Simulation summary

solid Co(C15H27Si)(C6H10) (C15H27Si has SMILES Cc1c(C)c([Si](C)(C)C(C)(C)C)[c-](C)c1C, C6H10 has SMILES C=C(C)C(=C)C), hypothetical molecular crystal built by substitution into the Rh analogue's structure, P-1, 2 f.u. per primitive cell | PBE0-D4//rev-vdW-DF2 (remark: the same calculation in rev-vdW-DF2 missed its lab check on differences between like compounds) | E<sub>sub</sub> (no ZPE or thermal corrections): 103.8 kJ/mol | ΔH<sub>subl</sub> at 298 K (est., static energy less 2RT): 98.9 kJ/mol | D4 dispersion correction to the static sublimation energy: 121.6 kJ/mol
solid Ti(C5H4Me)2Cl2, molecular crystal, space group Pnma, 4 formula units per primitive cell, hypothetical packing copied from the Hf analogue | r2SCAN-D4//rev-vdW-DF2 (remark: the same calculation in rev-vdW-DF2 missed its lab check on differences between like compounds) | E<sub>sub</sub> (no ZPE or thermal corrections): 111.8 kJ/mol | ΔH<sub>subl</sub> at 298 K (est., static energy less 2RT): 106.8 kJ/mol | D4 dispersion correction to the static sublimation energy: 59.2 kJ/mol
solid Ga(tBu)3, hypothetical molecular solid isotypic with the aluminum analogue, ordered approximant of a disordered crystal, P21/c, Z(primitive) = 8 | rev-vdW-DF2 (remark: this method missed its lab check on differences between like compounds; this functional's sublimation energies depend on the pseudopotentials) | E<sub>sub</sub> (no ZPE or thermal corrections): 87.5 kJ/mol | ΔH<sub>subl</sub> at 298 K (est., static energy less 2RT): 82.5 kJ/mol | cohesive energy of the crystal relative to unrelaxed molecules: 92.3 kJ/mol | molecular relaxation energy (gas-phase minimum minus isolated molecule at its crystal geometry): -4.8 kJ/mol
sublimation Ru2(C5H4Me)2(CO)4(s) → Ru2(C5H4Me)2(CO)4(g), crystal of discrete molecules packed in P21/c, 2 f.u. in the primitive cell | r2SCAN-D4//rev-vdW-DF2 (remark: the same calculation in rev-vdW-DF2 missed its lab check on differences between like compounds) | E<sub>sub</sub> (no ZPE or thermal corrections): 122.4 kJ/mol | ΔH<sub>subl</sub> at 298 K (est., static energy less 2RT): 117.5 kJ/mol | D4 dispersion correction to the static sublimation energy: 71.5 kJ/mol
Sc(C<sub>5</sub>H<sub>5</sub>)<sub>3</sub> in the solid state, molecular crystal, space group P212121, 4 formula units per primitive cell, hypothetical packing copied from the Yb analogue | rev-vdW-DF2 (remark: this method missed its lab check on differences between like compounds; this functional's sublimation energies depend on the pseudopotentials) | E<sub>sub</sub> (no ZPE or thermal corrections): 117.7 kJ/mol | ΔH<sub>sub</sub>(298 K): 112.2 kJ/mol | cohesive energy of the crystal relative to unrelaxed molecules: 120.0 kJ/mol | molecular relaxation energy (gas-phase minimum minus isolated molecule at its crystal geometry): -2.3 kJ/mol
solid Ni(hfac)2(thf)2, crystal of discrete molecules packed in P42/mnm, 2 f.u. in the primitive cell | rev-vdW-DF2 (remark: this method missed its lab check on differences between like compounds; this functional's sublimation energies depend on the pseudopotentials) | E<sub>sub</sub> (no ZPE or thermal corrections): 111.4 kJ/mol | ΔH<sub>subl</sub> at 298 K (est., static energy less 2RT): 106.5 kJ/mol | cohesive energy of the crystal relative to unrelaxed molecules: 153.5 kJ/mol | molecular relaxation energy (gas-phase minimum minus isolated molecule at its crystal geometry): -42.1 kJ/mol
solid Mo(C6H9N2O)2O2 (C6H9N2O has SMILES CC(C)([O-])n1cccn1), molecular crystal, space group Cc, 2 formula units per primitive cell | rev-vdW-DF2 (remark: this method missed its lab check on differences between like compounds; this functional's sublimation energies depend on the pseudopotentials) | E<sub>sub</sub> (no ZPE or thermal corrections): 154.2 kJ/mol | ΔH<sub>subl</sub> at 298 K (est., static energy less 2RT): 149.2 kJ/mol | cohesive energy of the crystal relative to unrelaxed molecules: 165.0 kJ/mol | molecular relaxation energy (gas-phase minimum minus isolated molecule at its crystal geometry): -10.8 kJ/mol
solid C8H12Ge (SMILES C=[CH][Ge]([CH]=C)([CH]=C)[CH]=C), molecular crystal, space group Pbca, 8 formula units per primitive cell, hypothetical packing copied from the Si analogue | rev-vdW-DF2 (remark: this method missed its lab check on differences between like compounds; this functional's sublimation energies depend on the pseudopotentials) | E<sub>sub</sub> (no ZPE or thermal corrections): 68.1 kJ/mol | ΔH<sub>subl</sub> at 298 K (est., static energy less 2RT): 63.1 kJ/mol | cohesive energy of the crystal relative to unrelaxed molecules: 70.0 kJ/mol | molecular relaxation energy (gas-phase minimum minus isolated molecule at its crystal geometry): -1.9 kJ/mol
sublimation of Al<sub>2</sub>(NiPr<sub>2</sub>)<sub>2</sub>H<sub>4</sub>, crystal of discrete molecules packed in C2/c, 2 f.u. in the primitive cell | r2SCAN-D4//rev-vdW-DF2 (remark: the same calculation in rev-vdW-DF2 missed its lab check on differences between like compounds) | E<sub>sub</sub> (no ZPE or thermal corrections): 106.9 kJ/mol | ΔH<sub>sub</sub>(298 K): 103.7 kJ/mol | D4 dispersion correction to the static sublimation energy: 66.9 kJ/mol
solid La(C8H17N2)3 (C8H17N2 has SMILES CC[N-]C(C)=NC(C)(C)C), hypothetical molecular crystal built by substitution into the Gd analogue's structure, P21/c, 4 f.u. per primitive cell | r2SCAN+rVV10//rev-vdW-DF2 (remark: the same calculation in rev-vdW-DF2 missed its lab check on differences between like compounds) | E<sub>sub</sub> (no ZPE or thermal corrections): 162.9 kJ/mol | ΔH<sub>subl</sub> at 298 K (est., static energy less 2RT): 158.0 kJ/mol
solid Al(C13H35N3Si3)Cl (C13H35N3Si3 has SMILES C[Si](C)(C)[N-]CCN(CC[N-][Si](C)(C)C)[Si](C)(C)C), crystal of discrete molecules packed in P21/c, 4 f.u. in the primitive cell | r2SCAN-D4//rev-vdW-DF2 (remark: the same calculation in rev-vdW-DF2 missed its lab check on differences between like compounds) | E<sub>sub</sub> (no ZPE or thermal corrections): 119.6 kJ/mol | ΔH<sub>subl</sub> at 298 K (est., static energy less 2RT): 114.6 kJ/mol | D4 dispersion correction to the static sublimation energy: 80.9 kJ/mol
solid Hf(C11H19O2)4 (C11H19O2 has SMILES CC(C)C(=O)C=C([O-])CC(C)(C)C), molecular crystal, space group C2/c, 2 formula units per primitive cell | PBE0-D4//rev-vdW-DF2 (remark: the same calculation in rev-vdW-DF2 missed its lab check on differences between like compounds) | E<sub>sub</sub> (no ZPE or thermal corrections): 160.9 kJ/mol | ΔH<sub>sub</sub>(298 K): 158.7 kJ/mol | D4 dispersion correction to the static sublimation energy: 199.8 kJ/mol
solid Zn(C7H9N)2(C2H3OS)2 (C7H9N has SMILES Cc1cncc(C)c1, C2H3OS has SMILES CC(=O)[S-]), crystal of discrete molecules packed in P-1, 2 f.u. in the primitive cell | PBE0-D4//rev-vdW-DF2 (remark: the same calculation in rev-vdW-DF2 missed its lab check on differences between like compounds) | E<sub>sub</sub> (no ZPE or thermal corrections): 175.2 kJ/mol | ΔH<sub>subl</sub> at 298 K (est., static energy less 2RT): 170.3 kJ/mol | D4 dispersion correction to the static sublimation energy: 165.7 kJ/mol
solid Ru(C12H13)(C5Me5) (C12H13 has SMILES CC1(C)C=CC=C2C=CC=C[C-]21), crystal of discrete molecules packed in P21/c, 4 f.u. in the primitive cell | r2SCAN+rVV10//rev-vdW-DF2 (remark: the same calculation in rev-vdW-DF2 missed its lab check on differences between like compounds) | E<sub>sub</sub> (no ZPE or thermal corrections): 120.2 kJ/mol | ΔH<sub>subl</sub> at 298 K (est., static energy less 2RT): 115.2 kJ/mol
the sublimation 1/2 Mo2Cl10(s) → MoCl5(g), molecular crystal, space group P-1, 1 formula unit per primitive cell | PBE0-D4//rev-vdW-DF2 (remark: the same calculation in rev-vdW-DF2 missed its lab check on differences between like compounds; the crystal has an imaginary mode; the crystal's electronic state is unsure) | E<sub>sub</sub> (no ZPE or thermal corrections): 85.5 kJ/mol | ΔH<sub>sub</sub>(298 K): 80.8 kJ/mol
sublimation Zn4(C2H7N2)4(Et)4(s) → Zn4(C2H7N2)4(Et)4(g) (C2H7N2 has SMILES CN(C)[NH-]), crystal of discrete molecules packed in P21/c, 4 f.u. in the primitive cell | PBE0-D4//rev-vdW-DF2 (remark: the same calculation in rev-vdW-DF2 missed its lab check on differences between like compounds) | E<sub>sub</sub> (no ZPE or thermal corrections): 140.0 kJ/mol | ΔH<sub>subl</sub> at 298 K (est., static energy less 2RT): 135.1 kJ/mol | D4 dispersion correction to the static sublimation energy: 146.5 kJ/mol
solid Ti(C7H10FSi)Cl3 (C7H10FSi has SMILES C[Si](C)(F)[c-]1cccc1), crystal of discrete molecules packed in P-1, 4 f.u. in the primitive cell | rev-vdW-DF2 (remark: this method missed its lab check on differences between like compounds; this functional's sublimation energies depend on the pseudopotentials) | E<sub>sub</sub> (no ZPE or thermal corrections): 108.0 kJ/mol | ΔH<sub>subl</sub> at 298 K (est., static energy less 2RT): 103.0 kJ/mol | cohesive energy of the crystal relative to unrelaxed molecules: 118.6 kJ/mol | molecular relaxation energy (gas-phase minimum minus isolated molecule at its crystal geometry): -10.6 kJ/mol
solid Hf(C7H15N2O)4 (C7H15N2O has SMILES CCN(C)C([O-])=NC(C)C), crystal of discrete molecules packed in P21/c, 4 f.u. in the primitive cell | rev-vdW-DF2 (remark: this method missed its lab check on differences between like compounds; this functional's sublimation energies depend on the pseudopotentials) | E<sub>sub</sub> (no ZPE or thermal corrections): 185.6 kJ/mol | ΔH<sub>subl</sub> at 298 K (est., static energy less 2RT): 180.7 kJ/mol | cohesive energy of the crystal relative to unrelaxed molecules: 195.9 kJ/mol | molecular relaxation energy (gas-phase minimum minus isolated molecule at its crystal geometry): -10.3 kJ/mol
solid Nb(acac)(OMe)4, molecular crystal, space group Pbca, 8 formula units per primitive cell, hypothetical packing copied from the Ta analogue | r2SCAN-D4//rev-vdW-DF2 (remark: the same calculation in rev-vdW-DF2 missed its lab check on differences between like compounds) | E<sub>sub</sub> (no ZPE or thermal corrections): 117.0 kJ/mol | ΔH<sub>subl</sub> at 298 K (est., static energy less 2RT): 112.0 kJ/mol | D4 dispersion correction to the static sublimation energy: 61.3 kJ/mol
solid Hf(C5H4tBu)2Cl2, molecular crystal, space group P21, 2 formula units per primitive cell, hypothetical packing copied from the Ti analogue | r2SCAN+rVV10//rev-vdW-DF2 (remark: the same calculation in rev-vdW-DF2 missed its lab check on differences between like compounds) | E<sub>sub</sub> (no ZPE or thermal corrections): 143.2 kJ/mol | ΔH<sub>subl</sub> at 298 K (est., static energy less 2RT): 138.3 kJ/mol
solid Ga(C5H10NOS)3 (C5H10NOS has SMILES CCN(CC)C(=O)[S-]), molecular crystal, space group P-1, 2 formula units per primitive cell, hypothetical packing copied from the In analogue | rev-vdW-DF2 (remark: this method missed its lab check on differences between like compounds; this functional's sublimation energies depend on the pseudopotentials) | E<sub>sub</sub> (no ZPE or thermal corrections): 179.3 kJ/mol | ΔH<sub>subl</sub> at 298 K (est., static energy less 2RT): 174.3 kJ/mol | cohesive energy of the crystal relative to unrelaxed molecules: 200.6 kJ/mol | molecular relaxation energy (gas-phase minimum minus isolated molecule at its crystal geometry): -21.4 kJ/mol
solid Zr(C14H25N2)2(NMe2)2 (C14H25N2 has SMILES CC(=NC1CCCCC1)[N-]C1CCCCC1), crystal of discrete molecules packed in P21/c, 4 f.u. in the primitive cell | rev-vdW-DF2 (remark: this method missed its lab check on differences between like compounds; this functional's sublimation energies depend on the pseudopotentials) | E<sub>sub</sub> (no ZPE or thermal corrections): 182.8 kJ/mol | ΔH<sub>subl</sub> at 298 K (est., static energy less 2RT): 177.8 kJ/mol | cohesive energy of the crystal relative to unrelaxed molecules: 191.9 kJ/mol | molecular relaxation energy (gas-phase minimum minus isolated molecule at its crystal geometry): -9.2 kJ/mol
FeRu<sub>2</sub>(CO)<sub>12</sub> in the solid state, molecular crystal, space group Aea2, 4 formula units per primitive cell | r2SCAN+rVV10//rev-vdW-DF2 (remark: the same calculation in rev-vdW-DF2 missed its lab check on differences between like compounds) | E<sub>sub</sub> (no ZPE or thermal corrections): 122.8 kJ/mol | ΔH<sub>subl</sub> at 298 K (est., static energy less 2RT): 117.9 kJ/mol
solid Hf(C9H27Si4)(NMe2)3 (C9H27Si4 has SMILES C[Si](C)(C)[Si-]([Si](C)(C)C)[Si](C)(C)C), crystal of discrete molecules packed in R3c, 2 f.u. in the primitive cell | r2SCAN+rVV10//rev-vdW-DF2 (remark: the same calculation in rev-vdW-DF2 missed its lab check on differences between like compounds) | E<sub>sub</sub> (no ZPE or thermal corrections): 140.9 kJ/mol | ΔH<sub>sub</sub>(298 K): 137.7 kJ/mol
solid C4H11ClGe (SMILES [CH3][Ge]([CH3])([CH3])[CH2]Cl), molecular crystal, space group Pna21, 4 formula units per primitive cell, hypothetical packing copied from the Si analogue | rev-vdW-DF2 (remark: this method missed its lab check on differences between like compounds; this functional's sublimation energies depend on the pseudopotentials) | E<sub>sub</sub> (no ZPE or thermal corrections): 60.3 kJ/mol | ΔH<sub>sub</sub>(298 K): 55.1 kJ/mol | cohesive energy of the crystal relative to unrelaxed molecules: 61.5 kJ/mol | molecular relaxation energy (gas-phase minimum minus isolated molecule at its crystal geometry): -1.3 kJ/mol
solid Ir(nbd)(C5H5), hypothetical molecular solid isotypic with the cobalt analogue, ordered approximant of a disordered crystal, C2/c, Z(primitive) = 8 | r2SCAN+rVV10//rev-vdW-DF2 (remark: the same calculation in rev-vdW-DF2 missed its lab check on differences between like compounds) | E<sub>sub</sub> (no ZPE or thermal corrections): 101.1 kJ/mol | ΔH<sub>subl</sub> at 298 K (est., static energy less 2RT): 96.2 kJ/mol
solid Sn(C9H16NS2)2(C4H9)2 (C9H16NS2 has SMILES CCN(C(=S)[S-])C1CCCCC1, C4H9 has SMILES [CH2-]CCC), molecular crystal, sp. gr. P-1, Z<sub>prim</sub> = 2, one ordered configuration of the disordered crystal | r2SCAN+rVV10//rev-vdW-DF2 (remark: the same calculation in rev-vdW-DF2 missed its lab check on differences between like compounds) | E<sub>sub</sub> (no ZPE or thermal corrections): 214.5 kJ/mol | ΔH<sub>subl</sub> at 298 K (est., static energy less 2RT): 209.5 kJ/mol
solid Ir(C5Me5)(C6H6), crystal of discrete molecules packed in P-1, 4 f.u. in the primitive cell | r2SCAN-D4//rev-vdW-DF2 (remark: the same calculation in rev-vdW-DF2 missed its lab check on differences between like compounds) | E<sub>sub</sub> (no ZPE or thermal corrections): 92.3 kJ/mol | ΔH<sub>subl</sub> at 298 K (est., static energy less 2RT): 87.3 kJ/mol | D4 dispersion correction to the static sublimation energy: 66.9 kJ/mol
solid Zn(C8H16NS2)2 (C8H16NS2 has SMILES CCCN(C(=S)[S-])C(C)CC), molecular crystal, sp. gr. P21/c, Z<sub>prim</sub> = 4, one ordered configuration of the disordered crystal | PBE0-D4//rev-vdW-DF2 (remark: the same calculation in rev-vdW-DF2 missed its lab check on differences between like compounds) | E<sub>sub</sub> (no ZPE or thermal corrections): 155.7 kJ/mol | ΔH<sub>sub</sub>(298 K): 152.1 kJ/mol | D4 dispersion correction to the static sublimation energy: 166.8 kJ/mol
the sublimation Al2(C7H10NO)2(Me)4(s) → Al2(C7H10NO)2(Me)4(g) (C7H10NO has SMILES [O-]N=C1CC2CCC1C2), molecular crystal, space group C2/c, 2 formula units per primitive cell | r2SCAN+rVV10//rev-vdW-DF2 (remark: the same calculation in rev-vdW-DF2 missed its lab check on differences between like compounds) | E<sub>sub</sub> (no ZPE or thermal corrections): 157.3 kJ/mol | ΔH<sub>subl</sub> at 298 K (est., static energy less 2RT): 152.3 kJ/mol
Fe(PH<sub>3</sub>)(CO)<sub>4</sub> in the solid state, molecular crystal, space group Cc, 2 formula units per primitive cell | rev-vdW-DF2 (remark: this method missed its lab check on differences between like compounds; this functional's sublimation energies depend on the pseudopotentials) | E<sub>sub</sub> (no ZPE or thermal corrections): 77.6 kJ/mol | ΔH<sub>sub</sub>(298 K): 71.4 kJ/mol | cohesive energy of the crystal relative to unrelaxed molecules: 79.9 kJ/mol | molecular relaxation energy (gas-phase minimum minus isolated molecule at its crystal geometry): -2.3 kJ/mol
GeBr<sub>4</sub> in the solid state, molecular crystal, space group Pa-3, 8 formula units per primitive cell | r2SCAN-D4//rev-vdW-DF2 (remark: the same calculation in rev-vdW-DF2 missed its lab check on differences between like compounds) | E<sub>sub</sub> (no ZPE or thermal corrections): 54.6 kJ/mol | ΔH<sub>sub</sub>(298 K): 49.7 kJ/mol | D4 dispersion correction to the static sublimation energy: 35.6 kJ/mol